With DFT-r2SCAN, we obtain for the (111) surface plane of yttrium nickel sulfide Y₄NiS₃ in P2/c, #13 (spin polarisation off) a surface energy of 1.03 J m-2.
Calculations on intermetallic Y₃Pd₅ in Cmcm, #63 with DFT-r2SCAN yield a bulk modulus of 107 GPa.